First-principles data

compound & symmetry & method & mean atomic volume [Å³/atom] \\
\hline
bismuth tellurochloride (BiTeCl) & P6$_{3}$mc, no. 186 & r2SCAN+rVV10 & 33.0 \\
ZnMnTeO$_{6}$ & P$\bar{3}$1c, no. 163 & r2SCAN+U & 10.7 \\